## silicon (space group Fd-3m), Si-site Se impurity at the Frank partial bounding an extrinsic stacking fault, Burgers vector 1/3⟨111⟩, line along ⟨110⟩, fault plane (111), core structure: 5/7 ring, with every atom fourfold, one defect per 15.4 Å of line
r2SCAN results
remark: this method missed its lab check
defect–dislocation binding energy at midgap EF, q = 0 at the core and q = +1 in the bulk, positive for attraction: 1.32 eV
binding energy to the dislocation in charge state +2 (positive = attractive): 0.82 eV
binding energy to the dislocation in charge state +1 (positive = attractive): 1.04 eV
binding energy to the dislocation in charge state 0 (positive = attractive): 1.52 eV

## LaF3(0001), ligand transfer F* + TiBr4 → Br* + TiFBr3, which hands Br to a top La atom (originally bonded to 9 F), 1.33 nm² cell
ωB97M-V//r2SCAN+rVV10 results
remark: not checked against measurements; other bonds change too
ΔEr from isolated reactants to desorbed products: -0.46 eV
energy change from the separated reactants to the products as adsorbed, desorption not included: -1.83 eV
E_des(product): 1.37 eV

## V_O–N complex near the a-SiO2/1L-MoS2 interface, 1.8 Å into the a-SiO2 from interface 1
HSE06+D3(BJ) results
remark: one site in one model; not checked against measurements
passivation reaction energy (negative = exothermic) with N2 molecules as the reservoir, EF at mid-gap of monolayer MoS2: -0.59 eV
passivation reaction energy (negative if exothermic) from NH3, releasing 3/2 H2 (Fermi level at mid-gap of monolayer MoS2): 0.53 eV

## the reactant complex of the gas-phase silylation Sc(N(CH3)2)3 + SiH4 → Sc(N(CH3)2)2(SiH3) + HN(CH3)2, singlet
ωB97M-V//ωB97X-D3(BJ) results
remark: not checked against measurements
ΔH(298 K) relative to separated reactants: -31.2 kJ mol⁻¹

## initially bare Mo(110), then modified (added Cl: 1.2 per nm²), recoil ejection of Cl from the surface, kick along the outward normal to the Cl atom, which has 3 Cl-Mo bonds to the surface and is outermost, 0.84 nm² cell at 0 K, one trajectory after a recoil of 4.639 eV
r2SCAN molecular dynamics results
largest force drawing Cl back toward the surface: 2.03 eV/Å
displacement of Cl along the outward surface normal at the maximum restoring force: 0.69 Å
off-normal flight angle at the point of Cl escape: 4 degrees
kinetic energy of the outgoing chlorine atom transverse to the surface normal as it comes free: 0.00 eV
kinetic energy of the substrate when Cl clears the surface: 0.07 eV
largest slab-atom displacement at the moment the ejected Cl comes clear: 0.16 Å

## fluorinated monoclinic HfO2(-111) surface with 18.3 F atoms per nm², one impact of a neutral 50 eV Ar atom, incident along the surface normal, path 1.88 Å from F at 1.8 Å above the top and 1.18 Å from F at 1.2 Å above the top, substrate at 0 K, depths relative to the highest host atom, positive downward
r2SCAN molecular dynamics results
remark: one trajectory, not a mean
ΔPE at 0.8 fs: -0.01 eV
ΔPE at 5 fs: 0.11 eV
ΔPE at 9.2 fs: 1.19 eV
ΔPE at 13.5 fs: 6.15 eV
ΔPE at 18.3 fs: 12.73 eV
ΔPE at 23.7 fs: 10.33 eV

## step SiH4* + Cl* → SiH3* + HCl* on Rh(211) with a preadsorbed Cl coverage of 5.6 nm⁻², slab cell with a surface area of 1.07 nm²
rev-vdW-DF2 results
remark: this method missed its lab check on clean surfaces' barriers; an adsorbed state may be short-lived; only a state on top of the layer, and a chemisorbed one may have been missed; it may split as it lands; only an estimate, as no saddle converged
Ea relative to separately adsorbed reactants: 0.32 eV

## the reaction CH3N(C)CH2C(CH3)O* + O* → CH3N(C)CH2C(CH2)O* + OH* on Ni(111)
harmonic transition-state theory on rev-vdW-DF2 results
remark: this method missed its lab check on barriers; the barrier may be too low, as DFT didn't follow the whole path
log10 of the site-normalized forward rate constant in s⁻¹ at unit coverages, 200 °C: 7.0
log10 of the site-normalized forward rate constant in s⁻¹ at unit coverages, 300 °C: 8.1
log10 of the site-normalized forward rate constant in s⁻¹ at unit coverages, 400 °C: 8.8
log10(k_rev/s⁻¹) at 300 °C, per site at unit coverages: 6.0

## a bilayer of GaSe-type Ga2SSe (Se-Ga-Ga-S from the bottom) on GaS sliding from AbbA BccB to AbbA CaaC stacking, sites lettered from the bottom, anions in capitals, strained to a common lattice
rev-vdW-DF2 results
remark: not checked against measurements; sensitive to the choice of valence shells
interlayer binding energy (in AbbA CaaC stacking): 15.92 meV/Å²
sliding barrier (out of AbbA CaaC stacking): 14.39 meV per unit cell
sliding barrier per area (out of AbbA CaaC stacking): 1.251 meV/Å²
sliding barrier (out of AbbA BccB stacking): 11.23 meV per unit cell
peak interlayer shear stress (out of AbbA CaaC stacking): 290 MPa

## α-Al2O3 (space group R-3c), interstitial Si, charge +2, no free-carrier scattering, 1e20 defects/cm³, averaged over directions
HSE06 (partly with r2SCAN force constants) + T-matrix and Boltzmann transport results
remark: the same calculation in r2SCAN missed its lab check on dopants that give free carriers; the defect's scattering is probably a little low
lattice thermal conductivity at 300 K with defect scattering from force-constant changes only (defect mass neglected): 24.7 W/(m·K)

## α-cristobalite SiO2(101) slab bearing 4.9 single silanols (≡Si-OH) per square nanometer of surface, band of the O-H stretch of OH bonded to Si (the higher in wavenumber of 2 such; one mode per cell) at the reacting site before the step La-O-H* + HfCl4 → La-O-HfCl3* + HCl (earlier: LaCp3 binds at O-H and loses Cp as CpH, then H2O replaces the grafted group's Cp with OH, releasing CpH (twice)), 1.6 nm² per periodic cell
r2SCAN+rVV10 results
remark: not checked against measurements; other bonds also changed, which the equation doesn't show
IR intensity per cell from the dynamic dipole normal to the surface: 46 km/mol

## W(110) surface carrying 3.5 adsorbed iodine atoms per nm², with no termination before adsorption, removal of one surface atom as W(g), 0.85 nm² slab cell
rev-vdW-DF2//r2SCAN+rVV10 results
remark: not checked against measurements; an upper bound
energy required for removal at the least strongly held site found, any ligands being taken from the surface: 10.02 eV